Calculated properties

formula, theory, remark, electronic reaction energy [eV], reaction free energy with each gas at 1 bar (200 °C) [eV], reaction free energy with each gas at 1 bar (300 °C) [eV], reaction free energy with each gas at 1 bar (400 °C) [eV]
reaction Ti(CH3)2Cp2(g) + 2 SiH4(g) → TiSi2(s) + 4 C2H2(g) + 4 CH4(g), RPBE//rev-vdW-DF2, "this method missed its lab check, putting depositions too far uphill", 3.25, -0.31, -1.07, -1.82
reaction 3 Al(CH3CH(CH2)CH3)3(g) + 2 NiCp(NO)(g) → Ni2Al3(s) + 2 CpH(g) + 9 CH3C(CH2)CH3(g) + 7/2 H2(g) + 2 NO(g), r2SCAN+rVV10//rev-vdW-DF2, "this method missed its lab check, putting depositions too far uphill", 5.52, -3.92, -5.62, -7.33